Simulation summary

alpha-UO3 (space group P-3m1) | r2SCAN+D3(BJ) (remark: doubtful: it includes the strain energy of another functional's geometry) | formation energy per atom -3.2 eV per atom [measured: UO3 (monoclinic): formation enthalpy = -1225 kJ/mol (298 K)]
Pt$_{12}$Mg$_3$Ge (space group P4/mmm, tetragonal), Mn substituting for Mg (MnMg) (site 1 of 2), 1 of 6 replaced | PBEsol | ΔE$_{sub}$ 1.0 eV
Nb6VPd (space group I4/mmm), (100) surface, 4.6 Å film | r2SCAN | mean distance to the closest neighbouring atom 2.597 Å | slab thickness d between the centres of the outermost atoms 2.357 Å | shortest interatomic distance 2.483 Å
CrTi$_5$N$_6$ (010) surface (space group C2/m, monoclinic), d$_{slab}$ = 13.3 Å | HSE06 (remark: not the ground state) | work function φ 3.1 eV